Q: What does DFT-PBE give for a neutral V_Ti center in Zn3Ti3N (Fd-3m, #227) (28-atom cell, from the pure elements) (remark: doubtful: it includes the strain energy of another functional's geometry)?
A: The formation energy is 3.42 eV.

Q: What does DFT-PBEsol give for a neutral V_As center (site 1 of 2) in ordered GaP0.25As0.75 (Amm2, #38) (under -1.5% of biaxial strain in the (001) plane, 48-atom cell, from the pure elements) (remark: doubtful)?
A: The formation energy is 2.89 eV.

Q: What does r²SCAN+D4 give for a neutral V_Zn center (site 1 of 4) in Zn4Mg3O7 (R3m, #160) (42-atom cell, from the pure elements) (remark: doubtful: it includes the strain energy of another functional's geometry)?
A: The formation energy is 6.31 eV.

Task: estimate the PBE+D3(BJ) result for a neutral Y vacancy in YCI (C2/m) (24-atom cell, from the pure elements).
Answer: formation energy 4.32 eV

Task: estimate the DFT-PBE result for a neutral O_i center in PtOsO4 (Cmmm, #65) (24-atom cell, from the pure elements).
Answer: formation energy 2.57 eV

Task: estimate the r²SCAN+D3(BJ)-ATM result for a neutral Se interstitial in CdZn5Se5Te (Cm) (36-atom cell, from the pure elements).
Answer: formation energy 1.90 eV

Q: What does DFT-PBEsol give for a neutral Te_i center in ordered CdSe0.2Te0.8 (Cm, #8) (30-atom cell, from the pure elements)?
A: The formation energy is 1.37 eV.

Q: What does PET-OMat-S (machine-learned potential) give for a neutral V_N center (next to 3 Ge) in ordered Ge1.5Si1.5N4 (R3, #146) (28-atom cell, from the pure elements)?
A: The formation energy is 2.05 eV.

Q: What does RPBE give for a neutral Ge_i center in ordered Ge0.125Sn0.875 (P-43m, #215) (32-atom cell, Sn-rich) (remark: doubtful: it includes the strain energy of another functional's geometry)?
A: The formation energy is 1.69 eV.

Q: What does DFT-PBEsol give for a neutral V_Ti center in Ti2Zr3HfN6 (P-3m1, #164) (48-atom cell, from the pure elements)?
A: The formation energy is 3.87 eV.

Q: What does DFT-r2SCAN give for a neutral Al_Cu center in Al2CuCo (P4/mmm, #123) (32-atom cell, from the pure elements) (remark: doubtful: it includes the strain energy of another functional's geometry)?
A: The formation energy is 0.86 eV.

Q: What does PET-OMat-S+D3(BJ) (machine-learned potential) give for a neutral Cd_i center in BiCdO2Br (P2_1/m, #11) (30-atom cell, from the pure elements)?
A: The formation energy is 1.83 eV.

Q: What does PET-MAD-S 1.6 (machine-learned potential) give for a neutral V_Mo center in Mo4TaSc (F-43m, #216) (24-atom cell, from the pure elements)?
A: The formation energy is 3.07 eV.

Task: estimate the DFT-PBE result for a neutral H_i center in Al3Ga3P4As2 (Pmm2, #25) (24-atom cell, from the pure elements).
Answer: formation energy 1.74 eV

Task: estimate the DFT-PBEsol result for a neutral Fe-on-N antisite in Fe3N (P6322) (24-atom cell, N-rich).
Answer: formation energy 4.94 eV

Task: estimate the SevenNet-l3i5 (machine-learned potential) result for a neutral H_i center in CuBaP (P6_3/mmc, #194) (24-atom cell, from the pure elements).
Answer: formation energy 0.03 eV